MgCo2AsP (space group I4mm) was studied in DFT-r2SCAN, where its density of states within about 0.2 eV of the Fermi level equals 0.597 states/eV per atom.